crystal & case & theory & remark & result \\
\hline
V_O defect in the interface region of SiO$_{2}$ on Si(110) & 0.7 Å into the amorphous SiO2 from interface 1, total charge 0, reaction: Si-Si + H2 → Si-H + H-Si & r2SCAN + transition-state theory with a kT/h prefactor & one path at one site in one model; may include a change elsewhere in the stack; not checked against measurements & log10 k$_{f}$ (k$_{f}$ in s⁻¹, ZPE-corrected) at 125 °C -6.0; log10 k$_{f}$ (k$_{f}$ in s⁻¹, ZPE-corrected) at 400 °C 1.9; log10 of the reverse-reaction rate per second with zero-point vibrational energy correction, 125 °C -15.8; log10 of the reverse-reaction rate per second with zero-point vibrational energy correction, 400 °C -3.9 \\
Si3≡Si• dangling bond near the HfO$_{2}$/Si(001) interface & 0.7 Å into the Si from interface 2, the lower (001) face of Si against HfO2, total charge 0, reaction: Si-Cl + H2O → Si-OH + HCl & HISS + transition-state theory with a kT/h prefactor & one path at one site in one model; an end point may not be fully relaxed; not checked against measurements & log10 k$_{f}$ (k$_{f}$ in s⁻¹, ZPE-corrected) at 125 °C 0.5; log10 k$_{f}$ (k$_{f}$ in s⁻¹, ZPE-corrected) at 400 °C 5.8 \\
regular silicon–oxygen bond near the interface of SiO$_{2}$ on the polar faces of 4H-SiC (model 3) & 0.2 Å into the amorphous SiO2 from interface 1, the Si face, (0001), of 4H-SiC against SiO2, total charge 0, reaction: Si-O + HF → Si-F + H-O & HISS + transition-state theory with a kT/h prefactor & one path at one site in one model; not checked against measurements & log10 k$_{f}$ (k$_{f}$ in s⁻¹, ZPE-corrected) at 125 °C 2.5; log10 k$_{f}$ (k$_{f}$ in s⁻¹, ZPE-corrected) at 400 °C 7.0; log10 of the reverse-reaction rate per second with zero-point vibrational energy correction, 125 °C -8.2; log10 of the reverse-reaction rate per second with zero-point vibrational energy correction, 400 °C 0.6 \\
dangling bond on an In atom bonded to two P and one O, close to the interface of In-terminated InP(001) with Al$_{2}$O$_{3}$ & 0.5 Å into the InP from interface 1, the upper cation-terminated (001) face of InP against Al2O3, total charge 0, reaction: In-H → bare In + H on a nearby anion & RPBE + transition-state theory with a kT/h prefactor & one path at one site in one model; not checked against measurements & log10 k$_{f}$ (k$_{f}$ in s⁻¹, ZPE-corrected) at 125 °C 2.5; log10 k$_{f}$ (k$_{f}$ in s⁻¹, ZPE-corrected) at 400 °C 7.0; log10 of the reverse-reaction rate per second with zero-point vibrational energy correction, 125 °C 10.4; log10 of the reverse-reaction rate per second with zero-point vibrational energy correction, 400 °C 11.7 \\
near-interface N dangling bond back-bonded to three Ga atoms in Al$_{2}$O$_{3}$/GaN(0001) & 1.0 Å into the GaN from interface 2, the N face, (000-1), of GaN against Al2O3, total charge 0, reaction: N-H → bare N + H on a nearby anion & HSE06 + transition-state theory with a kT/h prefactor & one path at one site in one model; not checked against measurements & log10 k$_{f}$ (k$_{f}$ in s⁻¹, ZPE-corrected) at 125 °C -5.4; log10 k$_{f}$ (k$_{f}$ in s⁻¹, ZPE-corrected) at 400 °C 2.3 \\
interfacial As dangling bond (two Ga and one As back-bond) in Al$_{2}$O$_{3}$ on As-terminated GaAs(001) & 1.2 Å into the GaAs from interface 1, the upper As-terminated (001) face of GaAs against Al2O3, total charge 0, reaction: As• + H2O → As-OH + H & LC-ωPBE + transition-state theory with a kT/h prefactor & one path at one site in one model; the released atom ends up bonded, not free; not checked against measurements & log10 k$_{f}$ (k$_{f}$ in s⁻¹, ZPE-corrected) at 125 °C 3.4; log10 k$_{f}$ (k$_{f}$ in s⁻¹, ZPE-corrected) at 400 °C 7.5; log10 of the reverse-reaction rate per second with zero-point vibrational energy correction, 125 °C -1.3; log10 of the reverse-reaction rate per second with zero-point vibrational energy correction, 400 °C 4.7 \\
V_O near the a-SiO$_{2}$/1L-MoS$_{2}$ interface & 4.5 Å into the amorphous SiO2 from interface 1, total charge 0, reaction: Si-Si + H2O → Si-OH + H-Si & HISS + transition-state theory with a kT/h prefactor & one path at one site in one model; may include a change elsewhere in the stack; the reactants have a lower arrangement; not checked against measurements & log10 k$_{f}$ (k$_{f}$ in s⁻¹, ZPE-corrected) at 125 °C -15.4; log10 k$_{f}$ (k$_{f}$ in s⁻¹, ZPE-corrected) at 400 °C -3.6 \\
SiO2 on Si0.5Ge0.5(001) strained to Si & Si dangling bond (backed by two Si and one Ge, a model of the Pb1 centre) near the interface, 1.0 Å into the Si0.5Ge0.5 from interface 1, total charge -1, reaction: Si-H + H in a bond of the channel → bare Si + H2 & HSE06 + transition-state theory with a kT/h prefactor & one path at one site in one model; the bonds that change differ from those named; this method missed its lab check & log10 k$_{f}$ (k$_{f}$ in s⁻¹, ZPE-corrected) at 125 °C -1.2; log10 k$_{f}$ (k$_{f}$ in s⁻¹, ZPE-corrected) at 400 °C 4.8 \\